Computed values

Within r2SCAN+rVV10, lead at the tantalum position (next to 8 Nb) in Ta₄Nb₅ [P3̄m1] (1 in 16) (remark: doubtful: it includes the strain energy of another functional's geometry) is found to have a substitution energy of 0.36 eV. Within SOGGA, aluminum at the germanium position in Sr₂Zn₂GeSn [P6̄m2] (1 in 4) (remark: doubtful: it includes the strain energy of another functional's geometry) is found to have a substitution energy of 1.11 eV. Magnesium at the aluminum position in Ga₂AlN₂As [Imm2] (1 in 5) was studied in DFT (LDA) (remark: doubtful: it includes the strain energy of another functional's geometry), where its substitution energy equals -0.07 eV. Lead at the silver position (site 2 of 2) in MgAg₂SnSe₄ [I4̄] (1 in 8) was studied in optB86b-vdW (remark: doubtful: it includes the strain energy of another functional's geometry), where its substitution energy equals 0.24 eV. Carbon at the oxygen position (next to 4 La) in La₂Zr₂O₇ [Fd3̄m] (1 in 28) was studied in DFT (r2SCAN), where its substitution energy equals 9.95 eV. Tungsten at the antimony position in Sb₂Se₂Te [R3̄m] (1 in 14) was studied in SevenNet-0 (machine-learned potential) (remark: doubtful: it includes the strain energy of another functional's geometry), where its substitution energy equals 0.51 eV. Within vdW-DF2, zinc at the gallium position (site 1 of 3) in InGa₅P₄As₂ [C222] (1 in 10) (remark: doubtful: it includes the strain energy of another functional's geometry) is found to have a substitution energy of 0.31 eV. Within DFT (r2SCAN), nickel at the aluminum position (site 2 of 7) in Hf₅Al₁₁ [P4mm] (1 in 22) is found to have a substitution energy of -0.10 eV.